At the SCAN+rVV10 level, triclinic MnCr2Se4 [#2] (remark: doubtful) shows a hole effective mass (harmonic mean over directions) of 0.418 m0.

At the rev-vdW-DF2 level, NaRhSe2 [R-3m] shows a hole effective mass (harmonic mean over directions) of 1.586 m0.

At the PBEsol level, tetragonal PbB2S4 [#97] (remark: doubtful) shows a hole effective mass (harmonic mean over directions) of 0.579 m0.

According to optB86b-vdW, Mg2SnPbPAs3 [P1] (remark: doubtful: the gap is so narrow that the bands may be inverted) has a hole effective mass (harmonic mean over directions) of 0.083 m0.